DFT results

Compound & Space group & Functional & Result \\
\hline
trigonal HfPd3Zn2 & P-3m1 & r²SCAN & color coordinate L* 73; redness (a*) 11; color parameter b* 10; CIELAB chroma C* 15 \\
K3SiF7 & P4/mbm & r²SCAN shifted to the HSE06 gap & energy at which direct absorption first reaches 1 per micrometre 8.50 eV; calculated absorption onset energy minus bandgap 0.07 eV; energy at which direct absorption first reaches 10 per micrometre 10.65 eV; linear absorption coefficient (direct transitions, 589 nm) 0.00 per μm; photovoltaic efficiency limit of a 0.5 μm film from direct optical transitions 0.0 % \\